First-principles data

Compound; Case; Functional; d_min(Ir–Ir) [angstrom]; Longest Ir–Ir bond length [angstrom]; Ir(surface)-O(adsorbate) bond distance [angstrom]
O-covered Ir(111) (0.25 ML, fcc sites, 2×2); "surface Ir atom (bonded to 9 Ir, and to O of the adsorbate; 1.2 Å below the adsorbate-free surface's top heavy atom) beside intact adsorbed MeOH, at a coverage of 0.98/nm²"; r²SCAN+rVV10; 2.70; 2.73; 2.20